Calculated properties

A (11-20)-oriented surface of trigonal AgCu<sub>3</sub>Al<sub>2</sub> in P3m1, No. 156 (8.2 Å film) was studied in PBEsol, where its surface energy γ equals 1.3 J m-2.
Within r²SCAN+SOC, a (10-10)-oriented surface of hexagonal Mg<sub>3</sub>La<sub>3</sub>Ir<sub>2</sub>Au in P-62m, No. 189 (19.6 Å film) (remark: doubtful: it includes the strain energy of another functional's geometry) is found to have a surface energy γ of 0.9 J m-2.